Computed values

PBEsol run on intermetallic SrMgAu₂Ga₂ in P3̄m1 finished: electron-phonon resistivity at 300 K = 15.1 μΩ-cm
PBEsol run on CaCu in R-3m finished: electron-phonon resistivity at 300 K = 8.6 μΩ-cm
r²SCAN run on palladium indium germanide (Pd₅InGe) in P4/mmm finished: electron-phonon resistivity at 300 K = 7.4 μΩ-cm
PBEsol run on intermetallic Ti₃Sn in Pmmn, fixed Ti₃Al cell finished: electron-phonon resistivity at 300 K = 91.2 μΩ-cm
r²SCAN run on hafnium zirconium titanium nitride (HfZrTiN₃) in P6̄m2 finished: electron-phonon resistivity at 300 K = 26.3 μΩ-cm
r²SCAN run on cobalt silicide (Co₂Si₃) in P3̄m1 finished: electron-phonon resistivity at 300 K = 25.2 μΩ-cm
r²SCAN run on intermetallic TiTaNbAl₉ in Fmm2 finished: electron-phonon resistivity at 300 K = 22.2 μΩ-cm
r²SCAN run on ordered Hf₀.₅Zr₀.₅Mo in Fm3̄m, fixed HfTaMo₂ cell (remark: doubtful) finished: electron-phonon resistivity at 300 K = 33.2 μΩ-cm